HSE06+D3 run on TeS2 (C2), +6.75% shear strain between [001] and [010] (remark: without LO-TO splitting) finished: top zone-centre optical mode = 462 1/cm
PET-OMAD-S (machine-learned potential) run on TiSiC2 (Pmn21) (remark: without LO-TO splitting) finished: top zone-centre optical mode = 743 1/cm